Compound & Case & Theory & Remark & Result \\
\hline
aqueous hydrolysis of the Si–N bond in the silicon nitride cluster model Si(NHSiH$_3$)$_2$F–NHSiH$_3$, assisted by acetic acid & 3 extra explicit H2O, [etchant] = 1 M, associative pathway & ωB97M-V/SMD//B3LYP-D4 & this method missed its lab check; ωB97M-V's Si-N barriers are far below those from measured etch rates & free energy of activation ΔG$_{act}$ (25 °C, max. rise from reactants or any prior minimum) 40.9 kJ mol⁻¹; log10 of the Eyring rate constant per bond (s⁻¹) at 25 °C and 1 M etchant 5.6; Eyring log(k$_2$/M⁻¹ s⁻¹) per bond at 25 °C and infinite dilution 5.6 \\
the aqueous cleavage of the Ge-Si bond of GeH(SiH3)(OH)-SiH3 (a cluster model of SiGe) by OH⁻ with N(CH3)4⁺ & 3 further explicit waters, etchant at 1 mol/L, its parts already together, an alternative to the lowest path found, associative path & ωB97M-V/C-PCM//B3LYP-D4 & this method missed its lab check; the vibrations don't confirm a saddle; ωB97M-V's barriers for Ge and SiGe are far above those from measured etch rates & free energy of activation ΔG$_{act}$ (25 °C, max. rise from reactants or any prior minimum) 78.6 kJ mol⁻¹ \\
oxidative attack of aqueous H$_2$O$_2$, accompanied by the H$_3$O⁺ ion, on the In–As bond of the In(OH)$_2$(H$_2$O)-AsH$_2$ cluster representing InAs & 3 additional explicit water molecules, 1 M preassociated etchant, stepwise oxidation & LC-ωPBE-D3(BJ)/SMD//B3LYP-D4 & this method missed its lab check; B3LYP-D4 and ωB97M-V disagree, so the saddle may be misplaced; the metal has fewer neighbors than in many solids, so may react far more easily than its film; the metal may hold too few waters; ωB97M-V's barriers on metals are below measured ones & free energy of activation ΔG$_{act}$ (25 °C, max. rise from reactants or any prior minimum) 123.1 kJ mol⁻¹; lg(k/s⁻¹) per bond from Eyring theory at 25 °C and c(preassociated etchant) = 1 mol/L -8.8 \\
reaction of H$_3$PO$_4$ with Zn(OH)(H$_2$O)$_2$–SH (model compound for ZnS) that cleaves the Zn–S linkage in aqueous solution & 3 further explicit waters, etchant at 1 mol/L, a second alternative to the lowest path found, a path on which the metal first binds the new group & ωB97M-V/SMD//B3LYP-D4 & this method missed its lab check; the metal has fewer neighbors than in many solids, so may react far more easily than its film; the metal may hold too few waters; ωB97M-V's barriers on metals are below measured ones & free energy of activation ΔG$_{act}$ (25 °C, max. rise from reactants or any prior minimum) 68.4 kJ mol⁻¹ \\
reaction of HF with YCl$_2$(H$_2$O)–OY(OH)$_2$(H$_2$O) (model compound for Y$_2$O$_3$) that cleaves the Y–O linkage in aqueous solution & alternative path (not the lowest found) with the incoming ligand adding to the metal first, 3 extra explicit waters, 1 M etchant & ωB97M-V/C-PCM//B3LYP-D4 & this method missed its lab check; the metal has fewer neighbors than in many solids, so may react far more easily than its film; the metal may hold too few waters; ωB97M-V's barriers on metals are below measured ones; forms with a further bridge, which can be much lower, were left out & free energy of activation ΔG$_{act}$ (25 °C, max. rise from reactants or any prior minimum) 99.1 kJ mol⁻¹ \\
aqueous etch step in which H2O cleaves the Ge-Ge bond of Ge(GeH$_3$)$_2$(OH)-GeH$_3$ (cluster model of Ge) with assistance from H$_3$PO$_4$ & 3 additional explicit waters, etchant concentration 1 mol/L, direct mechanism with no adduct formation, alternative to the lowest-energy path located & ωB97M-V/SMD//B3LYP-D4 & this method missed its lab check; ωB97M-V's barriers for Ge and SiGe are far above those from measured etch rates & free energy of activation ΔG$_{act}$ (25 °C, max. rise from reactants or any prior minimum) 150.7 kJ mol⁻¹ \\
cleavage of the Si-C bond of SiF$_3$-CH$_2$F by water in aqueous solution, with SiF$_3$-CH$_2$F as a cluster model of a low-k film as made or after a plasma & pure water, 3 explicit water molecules added, associative alternative to the lowest pathway identified & ωB97M-V/C-PCM//B3LYP-D4 & this method missed its lab check; rough, as a constrained structure stands in for a saddle & free energy of activation ΔG$_{act}$ (25 °C, max. rise from reactants or any prior minimum) 144.4 kJ mol⁻¹ \\
the aqueous cleavage of the Ge-O bond of Ge(OH)3-OGe(OH)3 (a cluster model of GeO2) by H3PO4 & 2 further explicit waters, etchant at 1 mol/L, an alternative to the lowest path found, associative path & LC-ωPBE-D3(BJ)/SMD//B3LYP-D4 & this method missed its lab check & free energy of activation ΔG$_{act}$ (25 °C, max. rise from reactants or any prior minimum) 38.2 kJ mol⁻¹ \\
aqueous-phase Si-C oxidation of SiF$_3$-CH$_2$SiH$_3$ (cluster model of either SiC or SiCO) by H$_2$O$_2$ with F⁻ ion & 3 additional explicit water molecules, 1 M preassociated etchant, stepwise oxidation & ωB97M-V/C-PCM//B3LYP-D4 & this method missed its lab check; probably too high, as this functional overestimates saddles with a long O-O bond & free energy of activation ΔG$_{act}$ (25 °C, max. rise from reactants or any prior minimum) 113.6 kJ mol⁻¹; lg(k/s⁻¹) per bond from Eyring theory at 25 °C and c(preassociated etchant) = 1 mol/L -7.1 \\
aqueous cleavage of the Si-Si bond of Si(OH)-Si at a corner of a ten-atom cage cut from silicon and capped with H, as on a (111) face (a cluster model of silicon) by water (helped by H3PO4) & 3 extra explicit H2O, [etchant] = 1 M, associative pathway & ωB97M-V/C-PCM//B3LYP-D4 & this method missed its lab check & free energy of activation ΔG$_{act}$ (25 °C, max. rise from reactants or any prior minimum) 102.4 kJ mol⁻¹; log10 of the Eyring rate constant per bond (s⁻¹) at 25 °C and 1 M etchant -5.2 \\
the aqueous cleavage of the Sc-O bond of Sc(OH)2(H2O)-OSc(OH)2(H2O) (a cluster model of Sc2O3) by F⁻ & 3 further explicit waters, etchant at 1 mol/L, a path on which the metal first binds the new group & ωB97M-V/C-PCM//B3LYP-D4 & this method missed its lab check; the metal has fewer neighbors than in many solids, so may react far more easily than its film; the metal may hold too few waters; ωB97M-V's barriers on metals are below measured ones; forms with a further bridge, which can be much lower, were left out & free energy of activation ΔG$_{act}$ (25 °C, max. rise from reactants or any prior minimum) 31.9 kJ mol⁻¹; log10 of the Eyring rate constant per bond (s⁻¹) at 25 °C and 1 M etchant 7.2 \\
reaction in which OH⁻ cleaves the Hf–N bond of HfF$_3$-NHHf(OH)$_3$, a model fragment of an oxidised hafnium nitride surface, in an aqueous medium & 3 more waters included explicitly, 1 mol dm⁻³ etchant, proceeds by hydrolysis & LC-ωPBE-D3(BJ)/SMD//B3LYP-D4 & this method missed its lab check; the metal has fewer neighbors than in many solids, so may react far more easily than its film; the metal may hold too few waters; ωB97M-V's barriers on metals are below measured ones; forms with a further bridge, which can be much lower, were left out & free energy of activation ΔG$_{act}$ (25 °C, max. rise from reactants or any prior minimum) 90.7 kJ mol⁻¹; log10 of the Eyring rate constant per bond (s⁻¹) at 25 °C and 1 M etchant -3.1 \\
aqueous-phase reaction of OH⁻ with Si(SiH$_3$)(OH)$_2$-SiH$_3$ (Si cluster model) that breaks the Si-Si bond & 2 extra explicit H2O, [etchant] = 1 M, associative pathway & ωB97M-V/SMD//B3LYP-D4 & this method missed its lab check & free energy of activation ΔG$_{act}$ (25 °C, max. rise from reactants or any prior minimum) 44.1 kJ mol⁻¹; log10 of the Eyring rate constant per bond (s⁻¹) at 25 °C and 1 M etchant 5.1; Eyring log(k$_2$/M⁻¹ s⁻¹) per bond at 25 °C and infinite dilution 9.3 \\
Si-O bond breaking by H$_2$F$_3$⁻ (aqueous, SiO_xN_y cluster model Si(NH$_2$)$_2$(OH)-OSiH$_3$) & 3 extra explicit H2O, [etchant] = 1 M, associative pathway & ωB97M-V/SMD//B3LYP-D4 & this method missed its lab check; probably overstates the barrier, as another protonated group would leave first & free energy of activation ΔG$_{act}$ (25 °C, max. rise from reactants or any prior minimum) 96.4 kJ mol⁻¹; log10 of the Eyring rate constant per bond (s⁻¹) at 25 °C and 1 M etchant -4.1 \\
oxidation of the Si–Si bond in the silicon cluster model SiH$_2$(SiH$_3$)-SiH$_3$ by HO$_2$⁻ in aqueous solution & microsolvated with 1 extra H2O, 1 mol·L⁻¹ etchant, oxidation in several steps & ωB97M-V/SMD//B3LYP-D4 & this method missed its lab check; with so few waters the barrier may be far off & free energy of activation ΔG$_{act}$ (25 °C, max. rise from reactants or any prior minimum) 36.5 kJ mol⁻¹; log10 of the Eyring rate constant per bond (s⁻¹) at 25 °C and 1 M etchant 6.4; Eyring log(k$_2$/M⁻¹ s⁻¹) per bond at 25 °C and infinite dilution 6.4 \\
rupture of the Si–N linkage upon HF$_2$⁻ attack on Si(NH$_2$)$_2$(OH)–NHSiH$_3$ (a molecular model of silicon nitride) in aqueous media & 1 more explicit water molecule(s), etchant 1 M, non-lowest associative channel & r2SCAN-D4/SMD//B3LYP-D4 & this method missed its lab check; with so few waters the barrier may be far off; ωB97M-V's Si-N barriers are far below those from measured etch rates & free energy of activation ΔG$_{act}$ (25 °C, max. rise from reactants or any prior minimum) 64.5 kJ mol⁻¹ \\
Si-N bond breaking by H$_3$PO$_4$ + H$_3$O⁺ (aqueous, SiO_xN_y cluster model Si(OSiH$_3$)(NH$_2$)$_2$-NHSiH$_3$) & 3 more waters included explicitly, 1 mol dm⁻³ etchant with its components already associated, proceeds associatively, not by the lowest path found & r2SCAN-D4/SMD//B3LYP-D4 & this method missed its lab check; ωB97M-V's Si-N barriers are far below those from measured etch rates & free energy of activation ΔG$_{act}$ (25 °C, max. rise from reactants or any prior minimum) 40.1 kJ mol⁻¹ \\
Si–C bond-breaking reaction of SiF$_3$-CH$_2$CH$_2$SiH$_3$ (a cluster modeling SiC or SiCO) with F⁻ in water & 3 extra explicit H2O, [etchant] = 1 M, associative pathway & r2SCAN-D4/SMD//B3LYP-D4 & this method missed its lab check & ΔG‡ at 25 °C (maximum rise in G from the reactants or any prior on- or off-path minimum) 106.2 kJ mol⁻¹; log10 of the Eyring rate constant per bond (s⁻¹) at 25 °C and 1 M etchant -5.8 \\
the aqueous cleavage of the Si-Br bond of Si(SiH3)3-Br (a cluster model of silicon after a halogen's etch) by HF2⁻ & 3 further explicit waters, etchant at 1 mol/L, associative path & ωB97M-V/C-PCM//B3LYP-D4 & this method missed its lab check; rough, as its top isn't a saddle & free energy of activation ΔG$_{act}$ (25 °C, max. rise from reactants or any prior minimum) 21.1 kJ mol⁻¹; log10 of the Eyring rate constant per bond (s⁻¹) at 25 °C and 1 M etchant 9.1 \\
HO$_2$⁻ oxidation of the Si-Si bond in SiF$_3$-Si(GeH$_3$)$_3$, a cluster model of SiGe, in water & with 3 more explicit water molecules and 1 mol dm⁻³ etchant, oxidation in more than one step, not the most favourable route found & PBE0-D3(BJ)/SMD//B3LYP-D4 & this method missed its lab check; rough, as a constrained structure stands in for a saddle & free energy of activation ΔG$_{act}$ (25 °C, max. rise from reactants or any prior minimum) 58.4 kJ mol⁻¹ \\
Si-Si back-bond oxidation of edge SiH$_2$-Si on an H-saturated Si10 cluster mimicking a (100) silicon face, by H$_2$O$_2$ and HF in water & +3 explicit H2O, [preassociated etchant] = 1 M, one-step oxidation & ωB97M-V/SMD//B3LYP-D4 & this method missed its lab check & free energy of activation ΔG$_{act}$ (25 °C, max. rise from reactants or any prior minimum) 123.5 kJ mol⁻¹; lg(k/s⁻¹) per bond from Eyring theory at 25 °C and c(preassociated etchant) = 1 mol/L -8.8 \\
the aqueous cleavage of the Si-O bond of Si(OSiH3)2(OH)-OH (a cluster model of SiO2) by H2F3⁻ & 3 further explicit waters, etchant at 1 mol/L, associative path & r2SCAN-D4/SMD//B3LYP-D4 & this method missed its lab check & free energy of activation ΔG$_{act}$ (25 °C, max. rise from reactants or any prior minimum) 46.0 kJ mol⁻¹; log10 of the Eyring rate constant per bond (s⁻¹) at 25 °C and 1 M etchant 4.7 \\
aqueous cleavage of the Si-H bond of SiH3-H by F⁻ with NH4⁺ & reactants plus 3 explicit H2O, preformed etchant complex conc. 1 M, associative mechanism & LC-ωPBE-D3(BJ)/SMD//B3LYP-D4 & this method missed its lab check & free energy of activation ΔG$_{act}$ (25 °C, max. rise from reactants or any prior minimum) 92.1 kJ mol⁻¹; lg(k/s⁻¹) per bond from Eyring theory at 25 °C and c(preassociated etchant) = 1 mol/L -3.3 \\
Ge–Si bond cleavage in GeH(OH)$_2$-SiH$_3$ (a cluster model of SiGe) by aqueous F⁻ in the presence of NH$_4$⁺ & reactants plus 3 explicit H2O, preformed etchant complex conc. 1 M, associative mechanism & PBE0-D3(BJ)/SMD//B3LYP-D4 & this method missed its lab check; ωB97M-V's barriers for Ge and SiGe are far above those from measured etch rates & free energy of activation ΔG$_{act}$ (25 °C, max. rise from reactants or any prior minimum) 135.1 kJ mol⁻¹; lg(k/s⁻¹) per bond from Eyring theory at 25 °C and c(preassociated etchant) = 1 mol/L -10.9 \\
aqueous-phase reaction of HF$_2$⁻ with SiH(SiH$_3$)$_2$-SiH$_3$ (Si cluster model) that breaks the Si-Si bond & cluster-continuum, 1 added explicit waters, etchant at 1 M, addition–elimination via an adduct & ωB97M-V/C-PCM//B3LYP-D4 & this method missed its lab check; rough, as its top isn't a saddle; with so few waters the barrier may be far off & free energy of activation ΔG$_{act}$ (25 °C, max. rise from reactants or any prior minimum) 114.3 kJ mol⁻¹; log10 of the Eyring rate constant per bond (s⁻¹) at 25 °C and 1 M etchant -7.2 \\
Ge–O scission by OH⁻(aq) in the Ge(OH)$_3$-OSiH$_3$ cluster representing the oxide of SiGe & 6 extra explicit H2O, [etchant] = 1 M, associative pathway & r2SCAN-D4/SMD//B3LYP-D4 & this method missed its lab check & free energy of activation ΔG$_{act}$ (25 °C, max. rise from reactants or any prior minimum) 29.8 kJ mol⁻¹; log10 of the Eyring rate constant per bond (s⁻¹) at 25 °C and 1 M etchant 7.6 \\
wet-chemical oxidation of the Ge-Ge bond in the germanium model cluster Ge(GeH$_3$)$_3$-GeH$_3$ by aqueous H$_2$O$_2$ containing HF & +3 explicit H2O, [preassociated etchant] = 1 M, one-step oxidation & LC-ωPBE-D3(BJ)/SMD//B3LYP-D4 & this method missed its lab check; B3LYP-D4 and ωB97M-V disagree, so the saddle may be misplaced; ωB97M-V's barriers for Ge and SiGe are far above those from measured etch rates & free energy of activation ΔG$_{act}$ (25 °C, max. rise from reactants or any prior minimum) 192.1 kJ mol⁻¹; lg(k/s⁻¹) per bond from Eyring theory at 25 °C and c(preassociated etchant) = 1 mol/L -20.9 \\
the aqueous cleavage of the Si-N bond of Si(OH)2F-NHSiH3 (a cluster model of silicon nitride) by HF with H3PO4 & 3 further explicit waters, etchant at 1 mol/L, its parts already together, associative path & ωB97M-V/SMD//B3LYP-D4 & this method missed its lab check; ωB97M-V's Si-N barriers are far below those from measured etch rates & free energy of activation ΔG$_{act}$ (25 °C, max. rise from reactants or any prior minimum) 50.7 kJ mol⁻¹; lg(k/s⁻¹) per bond from Eyring theory at 25 °C and c(preassociated etchant) = 1 mol/L 3.9 \\
hydrolysis of the Si–O bond of Si(CH$_3$)$_2$F-OSiH$_3$ (a low-k organosilicate cluster model) in aqueous solution & 3 additional explicit water molecules, pure water, associative mechanism & DLPNO-CCSD(T)/CBS//B3LYP-D4 plus ωB97M-V/SMD solvation & this method missed its lab check & free energy of activation ΔG$_{act}$ (25 °C, max. rise from reactants or any prior minimum) 105.1 kJ mol⁻¹; per-bond log10 TST rate (rate in s⁻¹) in water alone at T = 25 °C -5.6 \\
aqueous oxidation of the Si-H bond of Si-H on the dimer of a nine-atom cage cut from Si(100) and capped with H (a cluster model of silicon) by H2SO5 & +3 explicit H2O, [preassociated etchant] = 1 M, one-step oxidation & ωB97M-V/SMD//B3LYP-D4 & this method missed its lab check; B3LYP-D4 and ωB97M-V disagree, so the saddle may be misplaced; probably too high, as this functional overestimates saddles with a long O-O bond & free energy of activation ΔG$_{act}$ (25 °C, max. rise from reactants or any prior minimum) 138.3 kJ mol⁻¹; lg(k/s⁻¹) per bond from Eyring theory at 25 °C and c(preassociated etchant) = 1 mol/L -11.4 \\
the aqueous oxidation of the Si-Si bond of SiH-Si at a corner of a ten-atom cage cut from silicon and capped with H, as on a (111) face (a cluster model of silicon) by H2O2 with NH3 & 3 further explicit waters, etchant at 1 mol/L, its parts already together, multistep oxidation & r2SCAN-D4/SMD//B3LYP-D4 & this method missed its lab check & free energy of activation ΔG$_{act}$ (25 °C, max. rise from reactants or any prior minimum) 57.2 kJ mol⁻¹; lg(k/s⁻¹) per bond from Eyring theory at 25 °C and c(preassociated etchant) = 1 mol/L 2.8 \\
reaction of H$_3$PO$_4$ with ScCl$_2$(H$_2$O)–NHSc(OH)$_2$(H$_2$O) (model compound for ScN) that cleaves the Sc–N linkage in aqueous solution & alternative path (not the lowest found) with the incoming ligand adding to the metal first, 3 extra explicit waters, 1 M etchant & PBE0-D3(BJ)/SMD//B3LYP-D4 & this method missed its lab check; the metal has fewer neighbors than in many solids, so may react far more easily than its film; the metal may hold too few waters; ωB97M-V's barriers on metals are below measured ones; forms with a further bridge, which can be much lower, were left out & free energy of activation ΔG$_{act}$ (25 °C, max. rise from reactants or any prior minimum) 71.1 kJ mol⁻¹ \\